| crystal | symmetry | system | theory | remark | result |
|---|---|---|---|---|---|
| SrGeO4H2 | I-42d, No. 122 | electron carriers | HSE06 + SOC | - | thermoelectric power (TEP) at 300 K with doping of 1e+18 per cubic centimetre -383 μV/K; thermoelectric power (TEP) at 300 K with doping of 1e+19 per cubic centimetre -194 μV/K; thermoelectric power (TEP) at 300 K with doping of 1e+20 per cubic centimetre -59 μV/K |
| BaBPO5 | P3_221, No. 154 | holes in the valence band | HSE06 + SOC | - | thermoelectric power (TEP) at 300 K with doping of 1e+18 per cubic centimetre 609 μV/K; thermoelectric power (TEP) at 300 K with doping of 1e+19 per cubic centimetre 412 μV/K; thermoelectric power (TEP) at 300 K with doping of 1e+20 per cubic centimetre 225 μV/K; thermoelectric power (TEP) at 300 K with doping of 1e+21 per cubic centimetre 78 μV/K |
| Y(SeO3)F | P21/c | electrons | r2SCAN + SOC | - | thermoelectric power (TEP) at 300 K with doping of 1e+18 per cubic centimetre -620 μV/K; thermoelectric power (TEP) at 300 K with doping of 1e+19 per cubic centimetre -424 μV/K; thermoelectric power (TEP) at 300 K with doping of 1e+20 per cubic centimetre -237 μV/K; thermoelectric power (TEP) at 300 K with doping of 1e+21 per cubic centimetre -90 μV/K |
| C10H24BrN2NaO5 | C2, No. 5 | electron carriers | r2SCAN + SOC | The electrons are so heavy that they may hop rather than move in bands, which the calculation assumes | thermoelectric power (TEP) at 300 K with doping of 1e+18 per cubic centimetre -736 μV/K; thermoelectric power (TEP) at 300 K with doping of 1e+19 per cubic centimetre -538 μV/K; thermoelectric power (TEP) at 300 K with doping of 1e+20 per cubic centimetre -339 μV/K; thermoelectric power (TEP) at 300 K with doping of 1e+21 per cubic centimetre -137 μV/K |
| HfZnPN | R-3m, No. 166 | electron carriers | r2SCAN + SOC | The undoped crystal's own electrons and holes change the coefficient by 10 μV/K or more up to 10¹⁹ per cm³ at 600 K and up to 10²⁰ at 900 K, and the second set's often at heavier doping and lower temperature too. Those values, of which some even have their sign reversed, hang on the gap, and on giving electrons and holes the same relaxation time. r2SCAN usually makes a gap too narrow. HSE06 gives these bands a gap of 0.78 eV | thermoelectric power (TEP) at 300 K with doping of 1e+18 per cubic centimetre -579 μV/K; thermoelectric power (TEP) at 300 K with doping of 1e+19 per cubic centimetre -384 μV/K; thermoelectric power (TEP) at 300 K with doping of 1e+20 per cubic centimetre -192 μV/K; thermoelectric power (TEP) at 300 K with doping of 1e+21 per cubic centimetre -39 μV/K |
| SrCa2Te3 | P-3m1, No. 164 | electron carriers | HSE06 + SOC | - | thermoelectric power (TEP) at 300 K with doping of 1e+18 per cubic centimetre -477 μV/K; thermoelectric power (TEP) at 300 K with doping of 1e+19 per cubic centimetre -282 μV/K; thermoelectric power (TEP) at 300 K with doping of 1e+20 per cubic centimetre -111 μV/K; thermoelectric power (TEP) at 300 K with doping of 1e+21 per cubic centimetre -29 μV/K |
| Be2Ge2AsP3 | C2 | electrons | HSE06 + SOC | - | thermoelectric power (TEP) at 300 K with doping of 1e+18 per cubic centimetre -435 μV/K; thermoelectric power (TEP) at 300 K with doping of 1e+19 per cubic centimetre -245 μV/K; thermoelectric power (TEP) at 300 K with doping of 1e+20 per cubic centimetre -97 μV/K; thermoelectric power (TEP) at 300 K with doping of 1e+21 per cubic centimetre -37 μV/K |
| Ba2ZrGeO6 | Fm-3m, No. 225 | holes in the valence band | HSE06 + SOC | - | thermoelectric power (TEP) at 300 K with doping of 1e+18 per cubic centimetre 737 μV/K; thermoelectric power (TEP) at 300 K with doping of 1e+19 per cubic centimetre 539 μV/K; thermoelectric power (TEP) at 300 K with doping of 1e+20 per cubic centimetre 343 μV/K; thermoelectric power (TEP) at 300 K with doping of 1e+21 per cubic centimetre 160 μV/K |
| sodalite-type Sr4Al6O12(SO4) | I-43m, No. 217 | holes in the valence band | r2SCAN + SOC | - | thermoelectric power (TEP) at 300 K with doping of 1e+18 per cubic centimetre 579 μV/K; thermoelectric power (TEP) at 300 K with doping of 1e+19 per cubic centimetre 382 μV/K; thermoelectric power (TEP) at 300 K with doping of 1e+20 per cubic centimetre 194 μV/K; thermoelectric power (TEP) at 300 K with doping of 1e+21 per cubic centimetre 62 μV/K |
| cotunnite-type CaH2 | Pnma, No. 62 | holes in the valence band | r2SCAN + SOC | - | thermoelectric power (TEP) at 300 K with doping of 1e+18 per cubic centimetre 647 μV/K; thermoelectric power (TEP) at 300 K with doping of 1e+19 per cubic centimetre 449 μV/K; thermoelectric power (TEP) at 300 K with doping of 1e+20 per cubic centimetre 258 μV/K; thermoelectric power (TEP) at 300 K with doping of 1e+21 per cubic centimetre 97 μV/K |
| Ca3Lu4O9 | R3 | electrons | r2SCAN + SOC | - | thermoelectric power (TEP) at 300 K with doping of 1e+18 per cubic centimetre -386 μV/K; thermoelectric power (TEP) at 300 K with doping of 1e+19 per cubic centimetre -198 μV/K; thermoelectric power (TEP) at 300 K with doping of 1e+20 per cubic centimetre -61 μV/K |
| NbO2 | I4_1/a, No. 88 | electron carriers | r2SCAN + SOC | The undoped crystal's own electrons and holes change the coefficient by 10 μV/K or more up to 10¹⁹ per cm³ at 600 K and up to 10²⁰ at 900 K, and the second set's often at heavier doping and lower temperature too. Those values hang on the gap, and on giving electrons and holes the same relaxation time. r2SCAN usually makes a gap too narrow. HSE06 gives these bands a gap of 1.27 eV | thermoelectric power (TEP) at 300 K with doping of 1e+18 per cubic centimetre -536 μV/K; thermoelectric power (TEP) at 300 K with doping of 1e+19 per cubic centimetre -343 μV/K; thermoelectric power (TEP) at 300 K with doping of 1e+20 per cubic centimetre -177 μV/K; thermoelectric power (TEP) at 300 K with doping of 1e+21 per cubic centimetre -59 μV/K |
| Cd4BeSe5 | I-4, No. 82 | electron carriers | HSE06 + SOC | - | thermoelectric power (TEP) at 300 K with doping of 1e+18 per cubic centimetre -243 μV/K; thermoelectric power (TEP) at 300 K with doping of 1e+19 per cubic centimetre -87 μV/K; thermoelectric power (TEP) at 300 K with doping of 1e+20 per cubic centimetre -23 μV/K |
| Zn2TaN3 | Cmc2_1, No. 36 | electron carriers | HSE06 + SOC | - | thermoelectric power (TEP) at 300 K with doping of 1e+18 per cubic centimetre -473 μV/K; thermoelectric power (TEP) at 300 K with doping of 1e+19 per cubic centimetre -278 μV/K; thermoelectric power (TEP) at 300 K with doping of 1e+20 per cubic centimetre -111 μV/K; thermoelectric power (TEP) at 300 K with doping of 1e+21 per cubic centimetre -48 μV/K |
| Cu2CdGeTeSe3 | Cm, No. 8 | electron carriers | r2SCAN + SOC | The undoped crystal's own electrons and holes change the coefficient by 10 μV/K or more up to 10¹⁸ per cm³ at 600 K and up to 10¹⁹ at 900 K, and the second set's often at heavier doping and lower temperature too. Those values hang on the gap, and on giving electrons and holes the same relaxation time. r2SCAN usually makes a gap too narrow. HSE06 gives these bands a gap of 0.72 eV | thermoelectric power (TEP) at 300 K with doping of 1e+18 per cubic centimetre -130 μV/K; thermoelectric power (TEP) at 300 K with doping of 1e+19 per cubic centimetre -76 μV/K; thermoelectric power (TEP) at 300 K with doping of 1e+20 per cubic centimetre -47 μV/K |
| AuAlTe | C2/m | holes | r2SCAN + SOC | The undoped crystal's own electrons and holes change the coefficient by 10 μV/K or more up to 10²⁰ per cm³ at 300 K, up to 10²⁰ at 600 K and up to 10²⁰ at 900 K, and the second set's often at heavier doping and lower temperature too. Those values, of which some even have their sign reversed, hang on the overlap, and on giving electrons and holes the same relaxation time. r2SCAN can close a real gap. HSE06 gives these bands no gap | thermoelectric power (TEP) at 300 K with doping of 1e+18 per cubic centimetre -8 μV/K; thermoelectric power (TEP) at 300 K with doping of 1e+19 per cubic centimetre -8 μV/K; thermoelectric power (TEP) at 300 K with doping of 1e+20 per cubic centimetre -3 μV/K; thermoelectric power (TEP) at 300 K with doping of 1e+21 per cubic centimetre 20 μV/K |
| GaSi3C3N | Pm | electrons | r2SCAN + SOC | - | thermoelectric power (TEP) at 300 K with doping of 1e+18 per cubic centimetre -442 μV/K; thermoelectric power (TEP) at 300 K with doping of 1e+19 per cubic centimetre -249 μV/K; thermoelectric power (TEP) at 300 K with doping of 1e+20 per cubic centimetre -90 μV/K; thermoelectric power (TEP) at 300 K with doping of 1e+21 per cubic centimetre -35 μV/K |
| Ruddlesden–Popper Sr3Ti2O7 | I4/mmm | electrons | r2SCAN + SOC | - | thermoelectric power (TEP) at 300 K with doping of 1e+18 per cubic centimetre -524 μV/K; thermoelectric power (TEP) at 300 K with doping of 1e+19 per cubic centimetre -326 μV/K; thermoelectric power (TEP) at 300 K with doping of 1e+20 per cubic centimetre -146 μV/K; thermoelectric power (TEP) at 300 K with doping of 1e+21 per cubic centimetre -27 μV/K |
| CaGaAlSe4 | P4/nbm, No. 125 | electron carriers | HSE06 + SOC | - | thermoelectric power (TEP) at 300 K with doping of 1e+18 per cubic centimetre -448 μV/K; thermoelectric power (TEP) at 300 K with doping of 1e+19 per cubic centimetre -262 μV/K; thermoelectric power (TEP) at 300 K with doping of 1e+20 per cubic centimetre -113 μV/K; thermoelectric power (TEP) at 300 K with doping of 1e+21 per cubic centimetre -48 μV/K |
| scheelite-type BaWO4 | I41/a | holes | r2SCAN + SOC | The holes are so heavy that they may hop rather than move in bands, which the calculation assumes | thermoelectric power (TEP) at 300 K with doping of 1e+18 per cubic centimetre 744 μV/K; thermoelectric power (TEP) at 300 K with doping of 1e+19 per cubic centimetre 546 μV/K; thermoelectric power (TEP) at 300 K with doping of 1e+20 per cubic centimetre 353 μV/K; thermoelectric power (TEP) at 300 K with doping of 1e+21 per cubic centimetre 180 μV/K |
| SrZrSe3 | Pnma | holes | r2SCAN + SOC | The undoped crystal's own electrons and holes change the coefficient by 10 μV/K or more up to 10¹⁸ per cm³ at 600 K and up to 10¹⁹ at 900 K, and the second set's often at heavier doping and lower temperature too. Those values hang on the gap, and on giving electrons and holes the same relaxation time. r2SCAN usually makes a gap too narrow. HSE06 gives these bands a gap of 0.69 eV | thermoelectric power (TEP) at 300 K with doping of 1e+18 per cubic centimetre 397 μV/K; thermoelectric power (TEP) at 300 K with doping of 1e+19 per cubic centimetre 208 μV/K; thermoelectric power (TEP) at 300 K with doping of 1e+20 per cubic centimetre 72 μV/K; thermoelectric power (TEP) at 300 K with doping of 1e+21 per cubic centimetre 26 μV/K |
| ZnCN2 | I-42d, No. 122 | electron carriers | r2SCAN + SOC | - | thermoelectric power (TEP) at 300 K with doping of 1e+18 per cubic centimetre -460 μV/K; thermoelectric power (TEP) at 300 K with doping of 1e+19 per cubic centimetre -266 μV/K; thermoelectric power (TEP) at 300 K with doping of 1e+20 per cubic centimetre -101 μV/K; thermoelectric power (TEP) at 300 K with doping of 1e+21 per cubic centimetre -27 μV/K |
| ullmannite-type BiIrTe | - | holes in the valence band | r2SCAN + SOC | The undoped crystal's own electrons and holes change the coefficient by 10 μV/K or more up to 10¹⁸ per cm³ at 600 K and up to 10¹⁹ at 900 K, and the second set's often at heavier doping and lower temperature too. Those values hang on the gap, and on giving electrons and holes the same relaxation time. r2SCAN usually makes a gap too narrow. HSE06 gives these bands a gap of 0.86 eV | thermoelectric power (TEP) at 300 K with doping of 1e+18 per cubic centimetre 506 μV/K; thermoelectric power (TEP) at 300 K with doping of 1e+19 per cubic centimetre 311 μV/K; thermoelectric power (TEP) at 300 K with doping of 1e+20 per cubic centimetre 138 μV/K; thermoelectric power (TEP) at 300 K with doping of 1e+21 per cubic centimetre 48 μV/K |
| In2SnTe | I-42d, No. 122 | holes in the valence band | HSE06 + SOC | - | thermoelectric power (TEP) at 300 K with doping of 1e+18 per cubic centimetre 423 μV/K; thermoelectric power (TEP) at 300 K with doping of 1e+19 per cubic centimetre 244 μV/K; thermoelectric power (TEP) at 300 K with doping of 1e+20 per cubic centimetre 93 μV/K; thermoelectric power (TEP) at 300 K with doping of 1e+21 per cubic centimetre 34 μV/K |
| CuInTeS | I2_12_12_1, No. 24 | electron carriers | r2SCAN + SOC | The undoped crystal's own electrons and holes change the coefficient by 10 μV/K or more up to 10¹⁸ per cm³ at 600 K and up to 10¹⁹ at 900 K, and the second set's often at heavier doping and lower temperature too. Those values hang on the gap, and on giving electrons and holes the same relaxation time. r2SCAN usually makes a gap too narrow. HSE06 gives these bands a gap of 0.71 eV | thermoelectric power (TEP) at 300 K with doping of 1e+18 per cubic centimetre -150 μV/K; thermoelectric power (TEP) at 300 K with doping of 1e+19 per cubic centimetre -58 μV/K; thermoelectric power (TEP) at 300 K with doping of 1e+20 per cubic centimetre -30 μV/K |
| ordered HgSe0.75S0.25 | Pmn2_1, No. 31 | holes in the valence band | r2SCAN + SOC | The undoped crystal's own electrons and holes change the coefficient by 10 μV/K or more up to 10¹⁹ per cm³ at 300 K, up to 10²⁰ at 600 K and up to 10²⁰ at 900 K, and the second set's often at heavier doping and lower temperature too. Those values, of which some even have their sign reversed, hang on the gap, and on giving electrons and holes the same relaxation time. r2SCAN usually makes a gap too narrow. HSE06 gives these bands a gap of 0.01 eV | thermoelectric power (TEP) at 300 K with doping of 1e+18 per cubic centimetre -73 μV/K; thermoelectric power (TEP) at 300 K with doping of 1e+19 per cubic centimetre 57 μV/K; thermoelectric power (TEP) at 300 K with doping of 1e+20 per cubic centimetre 135 μV/K; thermoelectric power (TEP) at 300 K with doping of 1e+21 per cubic centimetre 49 μV/K |
| C16H16CdO10S | C2, No. 5 | holes in the valence band | HSE06 + SOC | The holes are so heavy that they may hop rather than move in bands, which the calculation assumes | thermoelectric power (TEP) at 300 K with doping of 1e+18 per cubic centimetre 718 μV/K; thermoelectric power (TEP) at 300 K with doping of 1e+19 per cubic centimetre 520 μV/K; thermoelectric power (TEP) at 300 K with doping of 1e+20 per cubic centimetre 320 μV/K; thermoelectric power (TEP) at 300 K with doping of 1e+21 per cubic centimetre 106 μV/K |
| cubic SrTiO3 | - | holes in the valence band | HSE06 + SOC | - | thermoelectric power (TEP) at 300 K with doping of 1e+18 per cubic centimetre 708 μV/K; thermoelectric power (TEP) at 300 K with doping of 1e+19 per cubic centimetre 510 μV/K; thermoelectric power (TEP) at 300 K with doping of 1e+20 per cubic centimetre 316 μV/K; thermoelectric power (TEP) at 300 K with doping of 1e+21 per cubic centimetre 142 μV/K |
| Ca4NiO6 | R-3c, No. 167 | electron carriers | r2SCAN+U + SOC | - | thermoelectric power (TEP) at 300 K with doping of 1e+18 per cubic centimetre -702 μV/K; thermoelectric power (TEP) at 300 K with doping of 1e+19 per cubic centimetre -504 μV/K; thermoelectric power (TEP) at 300 K with doping of 1e+20 per cubic centimetre -309 μV/K; thermoelectric power (TEP) at 300 K with doping of 1e+21 per cubic centimetre -136 μV/K |
| villiaumite (NaF) | - | electron carriers | HSE06 + SOC | - | thermoelectric power (TEP) at 300 K with doping of 1e+18 per cubic centimetre -421 μV/K; thermoelectric power (TEP) at 300 K with doping of 1e+19 per cubic centimetre -229 μV/K; thermoelectric power (TEP) at 300 K with doping of 1e+20 per cubic centimetre -77 μV/K |
| As2TeSe2 | C2/m, No. 12 | holes in the valence band | HSE06 + SOC | - | thermoelectric power (TEP) at 300 K with doping of 1e+18 per cubic centimetre 477 μV/K; thermoelectric power (TEP) at 300 K with doping of 1e+19 per cubic centimetre 290 μV/K; thermoelectric power (TEP) at 300 K with doping of 1e+20 per cubic centimetre 149 μV/K; thermoelectric power (TEP) at 300 K with doping of 1e+21 per cubic centimetre 51 μV/K |
| BaTeS2 | Imm2, No. 44 | electron carriers | r2SCAN + SOC | The undoped crystal's own electrons and holes change the coefficient by 10 μV/K or more up to 10¹⁸ per cm³ at 900 K, and the second set's often at heavier doping and lower temperature too. Those values hang on the gap, and on giving electrons and holes the same relaxation time. r2SCAN usually makes a gap too narrow. HSE06 gives these bands a gap of 1.64 eV | thermoelectric power (TEP) at 300 K with doping of 1e+18 per cubic centimetre -551 μV/K; thermoelectric power (TEP) at 300 K with doping of 1e+19 per cubic centimetre -355 μV/K; thermoelectric power (TEP) at 300 K with doping of 1e+20 per cubic centimetre -176 μV/K; thermoelectric power (TEP) at 300 K with doping of 1e+21 per cubic centimetre -69 μV/K |